| formula | space group | method | remark | energy of mixing ΔE_mix (reference states: FeIn₂S₄ and FeSc₂S₄, both in space group Fd3̄m) [meV/atom] |
|---|---|---|---|---|
| rhombohedral InSc₃Fe₂S₈ | R3̄m | GGA-PBEsol | doubtful: it includes the strain energy of another functional's geometry | 14.88 |